DFT results

carbon substituting for oxygen together with added hydrogen near the amorphous HfO2/amorphous In3GaZn2O8 interface, in the amorphous In3GaZn2O8, 0.5 Å away from interface 1 | HSE06 (remark: one site in one model; one charge is only metastable; the glass itself may hold the carrier; the passivant doesn't stay bonded at the defect; the defect moves or rebonds away from this site; includes a wider rearrangement of the stack; this method missed its lab check) | thermodynamic charge-state transition energy (+7/+5) measured from the valence band top of amorphous In3GaZn2O8: 2.75 eV | thermodynamic charge-state transition energy (+7/+3) measured from the valence band top of amorphous In3GaZn2O8: 2.42 eV